Simulation summary

the aqueous equilibrium [Fe(C2H9N2)(OH)(H2O)4]³⁺ ⇌ [Fe(C2H8N2)(OH)(H2O)3]²⁺ + H2O + H⁺, ligand, in any protonation state: ethylenediamine
functional: PBE0-D3(BJ)/SMD//B3LYP-D4 with no outer waters and a literature proton hydration energy
remark: the same calculation in ωB97M-V/SMD missed its lab check; the method's mean absolute error on like measurements is 4.1 log units
pKa (25 °C): -0.6

amorphous In-Ga-Zn oxide (In:Ga:Zn = 4:2:3), O atom (of a hydroxyl; neighbours In at 2.22 Å (which has 6 O), In at 2.29 Å (6 O), In at 2.36 Å (7 O); H at 0.971 Å; 0.97 Å from the defect) at interstitial H (charge +1; as a hydroxyl; nearest metals In at 2.7 Å, Ga at 2.7 Å, In at 2.8 Å, In at 2.8 Å and Ga at 3.2 Å)
functional: r2SCAN with half a core hole
remark: such values missed their lab check; a learned potential made the glass
chemical shift of the O K absorption edge onset vs. the same atom with the defect absent: 2.46 eV
ΔE_centroid (O K-edge XAS, relative to the same atom without the defect): 1.41 eV

alpha-quartz SiO2 (space group P3221), Os on Si's site, net spin 1 μB at charge +1 and 0 μB at charge 0
functional: HSE
remark: the spin is unsure
generalised configuration coordinate offset ΔQ between the +1 and 0 charge states: 3.31 amu^½ Å
largest atom displacement on changing charge state, +1/0: 0.27 Å

W(NtBu)2(NMe2)2 adsorbed on bare α-Al2O3(0001), molecular adsorption, coverage 0.73 nm⁻²
functional: RPBE-D3//r2SCAN+rVV10
remark: not checked against measurements
binding energy to the surface (negative if bound): -3.41 eV

one Ta atom replacing one Si atom 3.0 Å under the Si-terminated (111) face of NiSi₂
functional: BEEF-vdW on rescaled rev-vdW-DF2 geometries
remark: the same calculation in rev-vdW-DF2 missed its lab check on pure metals
substitution energy of Ta for Si relative to bulk Ta and bulk Si: 0.57 eV
energy of segregation from the corresponding site 4.6 Å deep to this site (negative if favorable): -0.24 eV

TiN (100), bare, reaction Ru(C6H6)(chd) → Ru(chd)* + C6H6* (and then C6H6 leaves to the gas; Ru(C6H6)(chd) = (benzene)(1,3-cyclohexadiene)ruthenium), 1.16 nm² supercell, gas pressure 10 Pa
functional: transition-state theory on r2SCAN+rVV10
remark: not checked against measurements
kB T² d ln k_des/dT for the gaseous product at 250 °C: 0.79 eV
log10 of the frequency factor for desorption of the gaseous product in s⁻¹ at 250 °C: 15.6
log10 k_des (k_des in s⁻¹) for the gaseous product at 250 °C: 8.0

reaction Ru(PF3)5(g) + 15/2 H2(g) + 5 NH3(g) → Ru(s) + 5/2 N2(g) + 5 PH3(g) + 15 HF(g)
functional: CCSD(T) with measured sublimation enthalpies
ΔrH(298 K): 11.54 eV

zinc-blende AlAs (space group F-43m), As on Al's site, charge +2, atom: As with 4 As at 2.48 Å, part of the defect
functional: r²SCAN
As Bader charge q (ground state): 0.08 e
Bader charge difference Δq of As (defective minus pristine crystal): 2.07 e

AlRu (space group Pm-3m), freestanding 1.12 nm thick membrane with (111) surface orientation, made, thickness 13 atomic layers, two Al-terminated surfaces, T = 300 K, I ∥ [10-1]
functional: RPBE on rescaled r2SCAN geometries
remark: not checked against measurements
G_ball/W: 10.6 G₀/nm
G_ballistic/A: 0.726 ×10¹⁵ S/m²
ratio of ballistic conductance per cross-sectional area to that of the bulk: 0.547
σ/σ_bulk (same constant τ): 0.232

WSi₂ (space group I4/mmm), C11b phase, strained along the (001) normal, no lateral cell relaxation
functional: r²SCAN
remark: past the first instability in r2SCAN
smallest Christoffel matrix eigenvalue ρv² over all directions at 12% tensile strain: 65.0 GPa

monoclinic ZrO2 (space group P21/c), Sc on Zr's site next to interstitial H, charge 0, C1 symmetry
functional: RPBE at r2SCAN's lattice
d(H–O) at the defect: 0.988 Å
H···O distance from the defect H atom to the nearest acceptor it points toward: 1.847 Å

aqueous reaction CH3COOH + Zn(OH)(OZn(OH)(H2O)2)(H2O)2 → Zn(OH)(OC(O)(CH3))(H2O)2 + Zn(OH)2(H2O)2, pure water as a continuum only, non-dissociated solutes at 1 mol/L
functional: PBE0-D3(BJ)/SMD//B3LYP-D4
remark: checked against only a few measurements
Gibbs free energy change for the reaction at 25 °C: 16.8 kJ/mol